With DD-r²SCANH, we obtain for AgSbS16F6 (C2/c) (at 1.5 GPa) a calculated electronic band gap of 4.18 eV.